First-principles data

formula & space group & functional & calculated onset above band gap [eV] & onset of direct absorption at 10 per μm [eV] & direct absorption at 589 nm [per μm] & efficiency of an ideal solar cell 0.5 μm thick by direct absorption [%] \\
\hline
CsKPdTe$_{2}$ & Imm2, orthorhombic & r²SCAN+rVV10 shifted to the HSE06 gap & 1.00 & 2.27 & 0.33 & 8.8 \\